* O3 adsorbed on the bare (110) facet of Nb, coverage 0.81 per nm², reacted: split into 3 × O (on Nb), 2 O-O bonds opened: vdW-DF2 d_min(O_ads-Nb_surf) 2.04 Å